Computed values

LAK on r2SCAN geometries run on low-density a-InGaZnO4 (ρ = 5.53 g/cm³), Ga atom (bonded to 4 O at 1.83 to 1.91 Å), quenched, defect-free, sample ID 5 (remark: such values missed their lab check; a learned potential made the glass) finished: ⁷¹Ga QCC (C_Q) = 21.6 MHz
PBE0-D3(BJ)/SMD//B3LYP-D4 run on H3PO4-assisted hydrolysis of the Si–O bond in the silicon oxynitride cluster model Si(NHSiH3)2(OH)-OSiH3 in aqueous solution, associative pathway, 3 additional explicit waters, etchant concentration 1 mol/L (remark: this method missed its lab check) finished: G(reactant complex) − G(separated reactants) at 25 °C = 30.3 kJ/mol, free energy of the Si–O bond-forming transition state TS1 relative to the isolated reactants at 25 °C = 67.0 kJ/mol, ΔG for forming the first intermediate, an adduct, from the separate reactants at 25 °C = 33.4 kJ/mol, Gibbs free energy of the second intermediate (adduct) relative to the separated reactants at 25 °C = 33.2 kJ/mol, relative free energy ΔG of the adduct INT3 at 25 °C with the separated reactants as reference = 51.5 kJ/mol, ΔG‡ of TS4 (Si–O bond scission) measured from the separated reactants at 25 °C = 63.3 kJ/mol
rev-vdW-DF2 run on AlH3(N(CH3)3) adsorbed on Al/Sc-terminated Al3Sc(111) precovered with 10.3 Sc per nm², surface cell area 1.16 nm² (remark: this method missed its lab check on clean surfaces; it may split as it lands) finished: adsorption energy (negative values indicate binding) = -2.72 eV
harmonic transition-state theory on RPBE//rev-vdW-DF2 run on breakdown of CNC(CH3)NC already adsorbed on ruthenium (0001) into CH3CNC* and CN* finished: log10 k_fwd (s⁻¹) at 200 °C = -7.0, log10 k_fwd (s⁻¹) at 300 °C = -3.7, log10 k_fwd (s⁻¹) at 400 °C = -1.3, log₁₀(k_−1/s⁻¹), reverse step, per site with θ = 1 for each reacting adsorbate, T = 300 °C = 3.3
HSE06 run on cubic Sc2O3, hafnium dopant on a scandium site (Hf_Sc), 24d Wyckoff site with 6 oxygen neighbors, average site–O distance 2.12 Å (remark: this charge state isn't settled) finished: minimum Hf–O interatomic distance in charge state +1 = 2.06 Å, displacement of Hf from the lattice site in charge state +1 = 0.01 Å, minimum Hf–O interatomic distance in charge state -1 = 2.06 Å, displacement of Hf from the lattice site in charge state -1 = 0.25 Å
transition-state theory on r2SCAN+rVV10 run on hydrogen-terminated 4H-SiC (000-1) with bilayer-height steps, reaction CH4(g) + H* → CH3* + H2(g) (exchange with a surface group; the two bonds swap partners) at a surface Si atom at a step's edge, 2.62 nm² surface cell (remark: not checked against measurements) finished: log10 r (r in s⁻¹ per free site), from the gas phase at 1 Torr and 1100 °C = -8.6, log10 r (r in s⁻¹ per free site), from the gas phase at 1 Torr and 1350 °C = -6.6, log10 r (r in s⁻¹ per free site), from the gas phase at 1 Torr and 1600 °C = -5.1
LDA run on 4-formula-unit SrTiO3 perovskite supercell with 1 Zr substituted for Ti, P1 phase, (111) film, biaxial strain of +2% (remark: not checked against measurements; for one orientation of the dopants) finished: strain energy E_strain relative to the zero-stress cell = 44.8 meV per formula unit, avg. in-plane stress (tensile +, compressive −) = 5.9 GPa
r2SCAN with semicore states run on amorphous 2:2:1 indium-gallium-zinc oxide, O atom (bonded to 2 In, 1 Ga and 1 Zn at 2.03 to 2.13 Å), quenched, defect-free, sample ID 6 (remark: such values missed their lab check; a learned potential made the glass; the sign means little, as η is near 1) finished: ¹⁷O quadrupole coupling C_Q (eQV_zz/h) = -2.45 MHz
PBEsol run on amorphous SiO2 with 4.1 OH per nm², band of the O-H stretch of hydrogen-bonded OH bonded to Si (the higher in wavenumber of 2 such; one mode per cell) at the reacting site before the step O-H* + Hf(NEtMe)4 → O-Hf(NEtMe)3* + HNEtMe, 1.5 nm² cell (remark: not checked against measurements; one small patch, and a learned potential made the glass; rough, from few k-points) finished: IR intensity per cell summed over both in-plane directions = 650 km/mol
r2SCAN+rVV10//rev-vdW-DF2 run on CH3C overlayer on Mo(110), surface cell area 1.12 nm² (remark: a forced packing, past saturation) finished: ΔE_f per adsorbate at 11.6 nm^-2 vs. CH4(g) and H2(g), mean = 1.98 eV
PBE0-D3(BJ)//ωB97X-D3(BJ) run on capture of a free electron by vapor-phase GaCl2(PH3) with dissociation to GaCl2⁻ + PH3 (remark: not checked against measurements) finished: E_th (thermochemical, 0 K) = -2.47 eV
harmonic transition-state theory on RPBE//rev-vdW-DF2 run on decomposition of the BN adsorbate to B and N adatoms on aluminum-terminated Al3Ti(110) (remark: the surface itself rearranges) finished: log₁₀(k_−1/s⁻¹), reverse step, per site with θ = 1 for each reacting adsorbate, T = 300 °C = 9.4
r2SCAN+rVV10 run on slab model of the tetragonal ZrO2 (110) surface (P42/nmc, free-standing, 3 cation layers), indices defined for lattice constants 3.6, 3.6, 5.2 Å, nothing adsorbed (remark: not checked against measurements; the film left that phase as it relaxed, and what it became depends on the search; the k-mesh can miss a band edge) finished: ionisation energy (mean of both faces) = 7.50 eV, χ (mean of both faces) = 3.33 eV, calculated band gap E_g (counting any surface states) = 4.17 eV
PBEsol run on CsHg (space group P-1), r2SCAN structure, axes a < b < c finished: resistivity-mean free path product ρλ in the constant-λ approximation (from the orientationally averaged conductivity) = 46.3 ×10⁻¹⁶ Ω m²
r2SCAN-D4/SMD//B3LYP-D4 run on aqueous cleavage of the Zn-O bond of Zn(OH)(H2O)2-OGa(OH)2(H2O) (a cluster model of an oxide of In, Ga, Zn or Sn, such as IGZO or ITO) by oxalic acid, explicit solvation by 3 further H2O, 1 mol dm⁻³ etchant, mechanism in which the metal first coordinates the new ligand (remark: this method missed its lab check; in ωB97M-V/SMD it lies below a neighboring minimum, so is no barrier from that side; a structure keeps a stray imaginary mode; includes the metal's uptake of water; the metal may hold too few waters; forms with a further bridge, which can be much lower, were left out) finished: free energy of the third activated complex (H transfer) relative to the sum of the individual reactant free energies at 25 °C = -75.6 kJ/mol
PBEsol ΔSCF on r2SCAN+rVV10 geometries run on bare, unpassivated (110) RuAl, surface Al atom (bonded to 6 Ru and 3 Al, and to Sn of the adsorbate; 0.1 Å below the adsorbate-free surface's top heavy atom; one of 2 alike) beside intact adsorbed Sn(NMe2)4, at a coverage of 1.00/nm² (remark: its lab check passed, but had no case like this; partly dissociated, with a bond stretched by over 18%; at best metastable, as a reacted form is lower) finished: XPS chemical shift of Al 2p3/2 from the substrate component = 0.15 eV